First-principles data

formula  space group  case  theory  remark  result
AgInRuH6  P312  using the KInRuH6 cell parameters  r2SCAN  doubtful: this method may have relaxed the cell to another structure than the given one  min. optical phonon freq. at Γ (imag. as negative) -94.51 cm^-1
ZrPtPdIn  F-43m  -  PBEsol  -  min. optical phonon freq. at Γ (imag. as negative) 66.28 cm^-1
Ba3Sb2O8  R-3m  -1.2% biaxial strain parallel to (0001)  HSE06  -  min. optical phonon freq. at Γ (imag. as negative) -60.43 cm^-1
BaZnO2  P3_121  -  PBEsol  -  min. optical phonon freq. at Γ (imag. as negative) 69.27 cm^-1; average lattice thermal conductivity at 300 K 2.482 W/mK; in-plane (⊥ c) lattice thermal conductivity at 300 K 2.374 W/mK; c-axis κ_lat at 300 K 2.698 W/mK; κl,avg (300 K, no isotope scattering) 2.490 W/mK
Sc4AsSb3  Cmmm  -  r2SCAN  -  min. optical phonon freq. at Γ (imag. as negative) 80.10 cm^-1
BiMoN3  Cmcm  -3% biaxial strain parallel to (001)  HISS  -  min. optical phonon freq. at Γ (imag. as negative) -70.29 cm^-1
GaIn3As4  P2/m  -  PBEsol  -  min. optical phonon freq. at Γ (imag. as negative) 28.62 cm^-1
MgCd2Se3  P-3m1  -  r2SCAN  -  min. optical phonon freq. at Γ (imag. as negative) 51.91 cm^-1; average lattice thermal conductivity at 300 K 1.470 W/mK; in-plane (⊥ c) lattice thermal conductivity at 300 K 1.472 W/mK; c-axis κ_lat at 300 K 1.466 W/mK; κl,avg (300 K, no isotope scattering) 1.476 W/mK